* AlYN2 in P3m1: SCAN formation enthalpy -1.47 eV atom⁻¹
* GaAg2Sc in P4/mmm: HSE06 bulk modulus 78 GPa
* ordered PbS0.5Te0.5 in R-3m: PBEsol average volume per atom 29.3 Å³ per atom
* Al2GaP2As in I-4m2: PBEsol average volume per atom 21.1 Å³ per atom
* hexagonal lanthanum sesquioxide in P-3m1, ε_[11-20] = -1.5%, uniaxial: r2SCAN lowest optical phonon frequency at Γ (imaginary shown as negative) 101.5 cm⁻¹, mean clamped-ion dielectric constant 4.446, long-wavelength index of refraction (isotropic average) 2.109 [expt.: unstrained La2O3 (P-3m1): electronic permittivity = 4 (from refractive index squared), refractive index = 2.03 (at 589 nm, only one index listed)]
* YNbO4 in Cmc21: HSE06 calculated band gap E_g 4.54 eV [expt.: YNbO4 (C2/c): optical gap = 4.1 eV (absorbance spectrum)]
* GaKTl2F6 in Fm-3m: DD-r2SCANH calculated E_g^dir 7.660 eV
* Pd3W in Fmmm: HSE06 average volume per atom 14.6 Å³ per atom